* substitutional H on an O site (H_O) in low-density amorphous InGaZnO4 (5.53 g/cm³), charge +1, with H bonded to In at 1.91 Å, In at 1.96 Å, and 2.85 Å from the nearest O: r²SCAN (remark: a learned potential made the glass; this method's wavenumbers just missed their lab check) highest H vibrational frequency in the harmonic approximation 1364 1/cm, net Bader charge of H -0.44 e